At the r2SCAN on HSE06 geometries level, a Vac(Ga)-In(Ga) pair in GaN (charge -1, spin 1, about Cs symmetry, nucleus: N with 3 Ga at 1.92 to 1.93 Å, with the most spin, mean of 2 alike) (remark: in a test radical the isotropic part was over 25% off the all-electron value) shows an isotropic ¹⁴N hyperfine coupling a of 30.1 MHz and an axial ¹⁴N hyperfine coupling b (A∥ = a + 2b) of 18.0 MHz.

According to PBEsol on HSE06 geometries, the point defect Y(Al) in AlN (charge +1, spin 1/2, about Cs symmetry, nucleus: N with 3 Al at 1.91 to 1.96 Å and 1 Y at 2.21 Å, with the most spin) has an isotropic ¹⁴N hyperfine coupling a of 14.1 MHz, an axial ¹⁴N hyperfine coupling b (A∥ = a + 2b) of 20.2 MHz, a quadrupole coupling eQVzz/h of ¹⁴N of 2.40 MHz and a net spin on the atom (in its Voronoi cell) of 0.427 electrons.

According to DD-PBE0 on HSE06 geometries, the point defect B(N) in h-BN in P6₃/mmc, no. 194 (at the measured lattice, charge -1, spin 1/2, about C3v symmetry, nucleus: N with 3 B at 1.44 to 1.45 Å, 3.27 Å from the atom with the most spin, mean of 3 alike) has an isotropic ¹⁴N hyperfine coupling a of 3.99 MHz, an axial ¹⁴N hyperfine coupling b (A∥ = a + 2b) of 0.91 MHz, a quadrupole coupling eQVzz/h of ¹⁴N of -0.18 MHz and a net spin on the atom (in its Voronoi cell) of 0.019 electrons.